DFT results

Q: What does DFT (r2SCAN) give for a (1 0 0)-oriented surface of Li7CuCo8C32O32 (P-43m) (no spin)?
A: The surface formation energy is 0.19 J/m2.

Task: estimate the DFT (r2SCAN) result for a (0001)-oriented surface of LiB3N (P-3m1).
Answer: surface formation energy 0.68 J/m2

Q: What does DFT (r2SCAN) give for a (0 1 0)-oriented surface of YPd4Cu6Au2 (Immm)?
A: The surface formation energy is 1.45 J/m2.

Q: What does DFT (r2SCAN) give for a (1 0 0)-oriented surface of Ti9N10 (Cmmm)?
A: The surface formation energy is 1.42 J/m2.

Task: estimate the DFT (r2SCAN) result for a (0 1 0)-oriented surface of Y3Ni2RhSb3 (Imm2) (no spin).
Answer: surface formation energy 1.25 J/m2

Task: estimate the DFT (r2SCAN) result for the (101) surface of TlGa5(OH)6F12 (P-1).
Answer: surface formation energy 0.55 J/m2

Q: What does DFT (r2SCAN) give for a (1 1 0)-oriented surface of ordered Ge0.75Si1.25B5 (P1) (remark: may be polar)?
A: The surface formation energy is 2.32 J/m2.

Task: estimate the DFT (r2SCAN) result for a (2 0 1)-oriented surface of Rb2PtH4 (P42/mnm).
Answer: surface formation energy 0.19 J/m2

Task: estimate the DFT (r2SCAN) result for the (110) surface of NaAlGeO4 (Pna21) (remark: may be polar).
Answer: surface formation energy 1.17 J/m2

Task: estimate the DFT (r2SCAN) result for a (0 0 1)-oriented surface of BaZnAl4Si2 (P4/mmm).
Answer: surface formation energy 0.54 J/m2

Task: estimate the r²SCAN+rVV10 result for a (1 1 1)-oriented surface of LiMgMnIn12Ga2As16 (Fmm2).
Answer: surface formation energy 0.67 J/m2

Q: What does DFT (r2SCAN) give for a (1 1 0)-oriented surface of pyrite-type PdAs2?
A: The surface formation energy is 1.09 J/m2.

Q: What does DFT (r2SCAN) give for a (0 1 0)-oriented surface of Ca5Mg4V6O24 (Fddd)?
A: The surface formation energy is 1.42 J/m2.

Task: estimate the r²SCAN+rVV10 result for a (2 0 1)-oriented surface of Ca2SnS4 (Cmmm).
Answer: surface formation energy 0.47 J/m2

Task: estimate the DFT (r2SCAN) result for the (211) surface of CaY2S4 (Fd-3m).
Answer: surface formation energy 0.84 J/m2

Task: estimate the DFT-PBEsol result for a (1 1 0)-oriented surface of Sc15Ru8OsPt7Si (Cm).
Answer: surface formation energy 2.13 J/m2

Task: estimate the DFT (r2SCAN) result for a (0 1 0)-oriented surface of Li7Ag32AuF40 (P1).
Answer: surface formation energy 0.47 J/m2

Task: estimate the r²SCAN+rVV10 result for a (01-18)-oriented surface of Y2MgO2Se2 (R-3m).
Answer: surface formation energy 0.93 J/m2

Q: What does r²SCAN+rVV10 give for a (1 0 -1)-oriented surface of NaLi3TiTeSe3 (P21)?
A: The surface formation energy is 0.31 J/m2.

Task: estimate the DFT (r2SCAN) result for a (20-21)-oriented surface of CaPtSn (P-62m).
Answer: surface formation energy 0.92 J/m2

Task: estimate the r²SCAN+rVV10 result for a (1 2 1)-oriented surface of KSnCl3 (Pnma).
Answer: surface formation energy 0.18 J/m2

Q: What does DFT (r2SCAN) give for a (2 1 1)-oriented surface of KNaB2Te2O10 (Pna21) (remark: may be polar)?
A: The surface formation energy is 0.93 J/m2.

Task: estimate the DFT (r2SCAN) result for a (1 0 1)-oriented surface of Hf6Ag2Hg4N3 (C2/m).
Answer: surface formation energy 1.32 J/m2

Q: What does r²SCAN+rVV10 give for a (0 0 1)-oriented surface of Ta2NbTe2 (I4/mmm)?
A: The surface formation energy is 0.25 J/m2.

Task: estimate the DFT (r2SCAN) result for a (10-10)-oriented surface of HfTi2WC4 (P63/mmc).
Answer: surface formation energy 2.49 J/m2

Q: What does r²SCAN+rVV10 give for a (-1 1 1)-oriented surface of MgSiTe3 (P-1)?
A: The surface formation energy is 0.27 J/m2.

Task: estimate the DFT (r2SCAN) result for a (0 0 1)-oriented surface of Pt7Sn3 (C2/m).
Answer: surface formation energy 1.07 J/m2

Task: estimate the DFT (r2SCAN) result for a (0 1 0)-oriented surface of Zn15PdTe15 (Pmn21).
Answer: surface formation energy 0.26 J/m2

Task: estimate the DFT-PBEsol result for the (110) surface of Ta3WNi2N (Fd-3m) (no spin).
Answer: surface formation energy 3.27 J/m2

Task: estimate the DFT (r2SCAN) result for a (1 1 0)-oriented surface of MgPd2As (Pnma).
Answer: surface formation energy 0.98 J/m2

Task: estimate the DFT (r2SCAN) result for a (1 1 0)-oriented surface of PbZn8Be23Te32 (P-42m).
Answer: surface formation energy 0.31 J/m2

Q: What does DFT (r2SCAN) give for a (1 0 -1)-oriented surface of TbB3O6 (C2/c)?
A: The surface formation energy is 0.54 J/m2.